{"formula": "monoclinic PoTeSe4", "sg": "#10", "xc": "HSE06+D3(BJ)", "remark": "doubtful: it includes the strain energy of another functional's geometry", "energy of mixing ΔE_mix (reference states: TeSe2 and PoSe2, both in space group R-3m) [meV/atom]": 2.559}